Calculated properties

When the point defect Hg_i× in CdHg2S2Se (#5) (24-atom cell, from the pure elements) is calculated with HSE06+D3(BJ) (remark: doubtful: it includes the strain energy of another functional's geometry), the defect formation energy is 1.7 eV.
When the point defect v_Ge× in GeSi2C2Sn (#186) (36-atom cell, from the pure elements) is calculated with r²SCAN+SOC (remark: doubtful: it includes the strain energy of another functional's geometry), the defect formation energy is 0.5 eV.